Calculated properties

compound; symmetry; functional; result
Co4Rh3Ir2; C2/m; r²SCAN; "average QTAIM charge of Co 0.32 e; average QTAIM charge of Rh -0.24 e; average QTAIM charge of Ir -0.29 e"
triclinic C15H13Cl2NO2; #2; r2SCAN+rVV10; "electric field gradient Vzz at N -9.95 ×10²¹ V/m²; quadrupole asymmetry parameter for nitrogen 0.28; N NQCC (absolute value) 4.92 MHz; maximum nitrogen nuclear quadrupole resonance (NQR) frequency 4.04 MHz"